Computed values

Within optB88-vdW, neutral H at an interstitial site in Ba-Pd-Sn compound Ba$_3$PdSn$_3$ (P-1) (supercell size: 28 atoms) is found to have an electronic density of states near the Fermi level (within about 0.4 eV) of 0.567 states/eV per atom. Within HSE06, the Pd-Cu-In compound Pd$_2$CuIn$_3$ (P4/mmm) is found to have an electronic density of states near the Fermi level (within about 0.4 eV) of 0.241 states/eV per atom.